DFT results

- H-covered Si(110) surface, apart from the reacting sites, reaction F* + H* → HF(g) (recombinative desorption) at two top atoms that face each other across a trough (Si-F and Si-H), 1.25 nm² cell: r2SCAN+rVV10 ZPE correction to the reaction energy, with separated products as the final state -0.04 eV
- adsorbate-free Co(0001), reaction ZnEt2 → ZnEt* + Et* (dissociative adsorption), 0.84 nm² cell: r2SCAN+rVV10 zero-point vibrational energy (ZPVE) correction to the reaction energy of the product relative to the separated reactants -0.04 eV
- hydroxylated anatase TiO2(001) surface with a terminal OH density of 4.7 nm⁻², reaction O-H* + Ti(NEt2)4 → O-Ti(NEt2)3* + HNEt2 (first ligand exchange), 1.28 nm² cell: r2SCAN+rVV10 ZPE(separated products) − ZPE(separated reactants) 0.04 eV
- bare AlN(10-10), etch step CCl4(g) → CCl3 (on 2 Al) + Cl (on 1 Al), where the CCl3 is held only through its Cl, with no bond from its C to the surface (CCl4 breaking its C-Cl bond), 0.93 nm² cell: r2SCAN+rVV10 (remark: a far lower form of the product probably exists) change in zero-point energy from the separated reactants to the product -0.01 eV
- amorphous Si3N4 surface terminated with 4.3 NH2 and 4.3 NH per nm², etch step (*N)2(*NH)Si(OH) + H2O(g) → (*N)2Si(OH)2···*NH2 (H2O adding across the Si-N back bond (to *NH)), at the Si that starts bonded to O at 1.64, N at 1.71, N at 1.79 and N at 1.86 Å, 1.16 nm² cell: r2SCAN+rVV10 (remark: its edge-sharing tetrahedra may be unusually reactive; one patch of a glass that a learned potential made; one site of one small amorphous model; other bonds change too; the surface is metastable, as it has a lower form) change in zero-point energy from the separated reactants to the product 0.16 eV